harmonic transition-state theory on optB88-vdW//rev-vdW-DF2 predicts that HCOOH* → CHOH* + O* on Ru(0001) with 1.9 chd per nm² (1.59 nm² cell, chd: 1,3-cyclohexadiene) (remark: the same calculation in rev-vdW-DF2 missed its lab check on clean surfaces' barriers; an adsorbed state may be short-lived) has a log10 of the reverse rate constant in s⁻¹ at 300 °C, per site at unit coverages of 1.5. harmonic transition-state theory on RPBE//rev-vdW-DF2 predicts that the reaction CO* → C* + O* on Ni/Si-terminated NiSi(111) precovered with 8.6 CO per nm² (slab area 1.16 × 10⁻¹⁴ cm² per cell) (remark: the surface itself rearranges; the layer rearranges into a higher form than its reference, and a lower one may exist; the barrier may be far too high, as the path may not begin at the reactant's lowest pose) has a log10 of the reverse rate constant in s⁻¹ at 300 °C, per site at unit coverages of -8.2. harmonic transition-state theory on optB88-vdW//rev-vdW-DF2 gives the reaction NH* → H* + N* on Al/Cu-terminated θ-CuAl2(101) (remark: the same calculation in rev-vdW-DF2 missed its lab check on barriers; the surface itself rearranges) a log10 of the reverse rate constant in s⁻¹ at 300 °C, per site at unit coverages of 1.5. harmonic transition-state theory on rev-vdW-DF2 gives the reaction Al(C2H5)(EtCp)* → Al(C2H5)* + (EtCp)* on Al-terminated NiAl(100) (remark: this method missed its lab check on barriers; no saddle, as the path falls straight to the products) a log10 of the reverse rate constant in s⁻¹ at 300 °C, per site at unit coverages of 1.0.